Formula	Symmetry	Theory	Result	observed
Na₂CrO₄ (disodium chromate)	Fd-3m, cubic	PBE+U	density 2.96 g/cm³	Na2CrO4 (Cmcm): density 2.723 g/cm³ (given as specific gravity)
Ti3P	Cmcm	DFT (r2SCAN)	density 4.69 g/cm³; cohesive energy of the solid 5.26 eV per atom; DOS at EF 0.772 per eV per atom	Ti3P (P42/n): density 4.64 g/cm³ (X-ray)